Q: What does r2SCAN give for B2 YbZn (remark: metallic, and in good metals electrons carry most of the heat)?
A: The bulk over shear modulus is 1.51, the longitudinal sound speed is 3.23 km/s, the transverse sound speed is 1.91 km/s, the mean sound speed is 2.12 km/s, the Debye temperature is 224 K and the minimum lattice thermal conductivity is 0.50 W/(m K).

Q: What does r2SCAN give for La2Pd2Au3 (C2/m) (remark: metallic, and in good metals electrons carry most of the heat)?
A: The bulk over shear modulus is 3.87, the longitudinal sound speed is 3.39 km/s, the transverse sound speed is 1.49 km/s, the mean sound speed is 1.68 km/s, the Debye temperature is 179 K and the minimum lattice thermal conductivity is 0.46 W/(m K).

Q: What does r2SCAN give for BaCu2GaS4 (I-42m) (remark: metallic, and in good metals electrons carry most of the heat)?
A: The bulk over shear modulus is 2.82, the longitudinal sound speed is 4.52 km/s, the transverse sound speed is 2.22 km/s, the mean sound speed is 2.49 km/s, the Debye temperature is 268 K and the minimum lattice thermal conductivity is 0.65 W/(m K).

Task: estimate the r2SCAN result for Nd2Tl (P63/mmc) (remark: metallic, and in good metals electrons carry most of the heat).
Answer: bulk over shear modulus 2.37, longitudinal sound speed 2.98 km/s, transverse sound speed 1.55 km/s, mean sound speed 1.73 km/s, Debye temperature 164 K and minimum lattice thermal conductivity 0.34 W/(m K)

Task: estimate the r²SCAN+rVV10 result for HfBi (Pmmn) (remark: metallic, and in good metals electrons carry most of the heat).
Answer: bulk over shear modulus 1.85, longitudinal sound speed 2.59 km/s, transverse sound speed 1.45 km/s, mean sound speed 1.62 km/s, Debye temperature 161 K and minimum lattice thermal conductivity 0.34 W/(m K)

Task: estimate the r²SCAN+rVV10 result for C14H26CoO6 (P-1).
Answer: bulk over shear modulus 2.02, longitudinal sound speed 3.77 km/s, transverse sound speed 2.06 km/s, mean sound speed 2.30 km/s, Debye temperature 340 K and minimum lattice thermal conductivity 1.1 W/(m K)

Q: What does r2SCAN give for rock-salt magnesium sulphide (Fm-3m)?
A: The bulk over shear modulus is 1.39, the longitudinal sound speed is 7.67 km/s, the transverse sound speed is 4.65 km/s, the mean sound speed is 5.14 km/s, the Debye temperature is 588 K and the minimum lattice thermal conductivity is 1.4 W/(m K).

Q: What does r2SCAN give for Ca5Ag2Au (I4/mcm) (remark: metallic, and in good metals electrons carry most of the heat)?
A: The bulk over shear modulus is 2.75, the longitudinal sound speed is 3.45 km/s, the transverse sound speed is 1.71 km/s, the mean sound speed is 1.92 km/s, the Debye temperature is 187 K and the minimum lattice thermal conductivity is 0.41 W/(m K).

Q: What does r2SCAN give for Ca2Pd4Ge3Si (P-4m2) (remark: metallic, and in good metals electrons carry most of the heat)?
A: The bulk over shear modulus is 3.60, the longitudinal sound speed is 4.53 km/s, the transverse sound speed is 2.04 km/s, the mean sound speed is 2.30 km/s, the Debye temperature is 259 K and the minimum lattice thermal conductivity is 0.69 W/(m K).

Q: What does r2SCAN give for Sc4BiSe2 (Cmcm) (remark: metallic, and in good metals electrons carry most of the heat)?
A: The bulk over shear modulus is 2.31, the longitudinal sound speed is 4.64 km/s, the transverse sound speed is 2.43 km/s, the mean sound speed is 2.72 km/s, the Debye temperature is 286 K and the minimum lattice thermal conductivity is 0.66 W/(m K).

Q: What does r2SCAN give for Zr3Pd2In3 (P-62m) (remark: metallic, and in good metals electrons carry most of the heat)?
A: The bulk over shear modulus is 2.56, the longitudinal sound speed is 4.60 km/s, the transverse sound speed is 2.33 km/s, the mean sound speed is 2.61 km/s, the Debye temperature is 285 K and the minimum lattice thermal conductivity is 0.69 W/(m K).

Q: What does r2SCAN give for Ca2Pt (P-62m) (remark: metallic, and in good metals electrons carry most of the heat)?
A: The bulk over shear modulus is 2.45, the longitudinal sound speed is 3.65 km/s, the transverse sound speed is 1.88 km/s, the mean sound speed is 2.10 km/s, the Debye temperature is 212 K and the minimum lattice thermal conductivity is 0.47 W/(m K).

Task: estimate the r2SCAN result for Sc2TiNiIr2Al3 (Amm2) (remark: metallic, and in good metals electrons carry most of the heat).
Answer: bulk over shear modulus 2.45, longitudinal sound speed 5.45 km/s, transverse sound speed 2.80 km/s, mean sound speed 3.14 km/s, Debye temperature 372 K and minimum lattice thermal conductivity 0.98 W/(m K)

Task: estimate the r2SCAN result for HfTa4Fe5 (P4/mmm) (remark: metallic, and in good metals electrons carry most of the heat).
Answer: bulk over shear modulus 2.29, longitudinal sound speed 4.80 km/s, transverse sound speed 2.52 km/s, mean sound speed 2.82 km/s, Debye temperature 343 K and minimum lattice thermal conductivity 0.92 W/(m K)

Q: What does r²SCAN+rVV10 give for AgSnAsSe3 (P21/m)?
A: The bulk over shear modulus is 1.72, the longitudinal sound speed is 3.00 km/s, the transverse sound speed is 1.72 km/s, the mean sound speed is 1.91 km/s, the Debye temperature is 197 K and the minimum lattice thermal conductivity is 0.43 W/(m K).

Q: What does r2SCAN give for Ruddlesden–Popper Li2SrTa2O7 (I4/mmm)?
A: The bulk over shear modulus is 1.40, the longitudinal sound speed is 5.91 km/s, the transverse sound speed is 3.58 km/s, the mean sound speed is 3.95 km/s, the Debye temperature is 517 K and the minimum lattice thermal conductivity is 1.4 W/(m K).

Task: estimate the r2SCAN result for CoCr2SeS3 (Imm2).
Answer: bulk over shear modulus 1.98, longitudinal sound speed 5.75 km/s, transverse sound speed 3.16 km/s, mean sound speed 3.52 km/s, Debye temperature 399 K and minimum lattice thermal conductivity 0.97 W/(m K)

Q: What does r2SCAN give for La2Ni2ZnGa3 (Cmmm) (remark: metallic, and in good metals electrons carry most of the heat)?
A: The bulk over shear modulus is 2.22, the longitudinal sound speed is 4.47 km/s, the transverse sound speed is 2.37 km/s, the mean sound speed is 2.65 km/s, the Debye temperature is 293 K and the minimum lattice thermal conductivity is 0.70 W/(m K).

Q: What does r2SCAN give for Rh2SiBi (Pmc21) (remark: metallic, and in good metals electrons carry most of the heat)?
A: The bulk over shear modulus is 2.28, the longitudinal sound speed is 4.64 km/s, the transverse sound speed is 2.44 km/s, the mean sound speed is 2.73 km/s, the Debye temperature is 313 K and the minimum lattice thermal conductivity is 0.78 W/(m K).

Q: What does r2SCAN give for Y6GeP2Se3 (C2/m) (remark: metallic, and in good metals electrons carry most of the heat)?
A: The bulk over shear modulus is 1.49, the longitudinal sound speed is 5.43 km/s, the transverse sound speed is 3.23 km/s, the mean sound speed is 3.58 km/s, the Debye temperature is 370 K and the minimum lattice thermal conductivity is 0.80 W/(m K).

Q: What does r²SCAN+rVV10 give for Ba5Ge2Te2 (Cmce)?
A: The bulk over shear modulus is 1.78, the longitudinal sound speed is 3.26 km/s, the transverse sound speed is 1.85 km/s, the mean sound speed is 2.05 km/s, the Debye temperature is 182 K and the minimum lattice thermal conductivity is 0.34 W/(m K).

Task: estimate the r2SCAN result for FeNi9Zn2 (P4/mmm) (remark: metallic, and in good metals electrons carry most of the heat).
Answer: bulk over shear modulus 2.28, longitudinal sound speed 5.88 km/s, transverse sound speed 3.09 km/s, mean sound speed 3.46 km/s, Debye temperature 464 K and minimum lattice thermal conductivity 1.4 W/(m K)

Q: What does r2SCAN give for MgRh3 (Imm2) (remark: metallic, and in good metals electrons carry most of the heat)?
A: The bulk over shear modulus is 2.18, the longitudinal sound speed is 5.79 km/s, the transverse sound speed is 3.08 km/s, the mean sound speed is 3.45 km/s, the Debye temperature is 424 K and the minimum lattice thermal conductivity is 1.1 W/(m K).

Task: estimate the r2SCAN result for Mg3CuGa12 (P4/mmm) (remark: metallic, and in good metals electrons carry most of the heat).
Answer: bulk over shear modulus 9.66, longitudinal sound speed 3.46 km/s, transverse sound speed 1.04 km/s, mean sound speed 1.19 km/s, Debye temperature 137 K and minimum lattice thermal conductivity 0.46 W/(m K)